First-principles data

Crystal, Case, Method, Wiberg bond order (WBO) of the silicon–silicon bond to the leaving group, Intrinsic atomic orbital (IAO) charge on the Si center [e], IAO charge on the leaving Si [e], "WBI(Si–O, new bond)"
the first intermediate in the aqueous cleavage of the Si-Si bond of SiH(SiH3)2-SiH3 (a cluster model of silicon) by water (helped by NH3), "3 further explicit waters, etchant at 1 mol/L, associative path; at this point: adduct", ωB97M-V/SMD//B3LYP-D4, 0.96, 0.37, 0.33, 0.37